Computed values

We ran HSE on C on B's site next to C on B's site in BN (F-43m) (charge -1, spin 1/2, about C1 symmetry) (remark: this charge is never the stable one) and found that its total spin population on the B atoms is 0.10 electrons, its total spin population on the C atoms is 0.52 electrons and its total spin population on the N atoms is 0.38 electrons.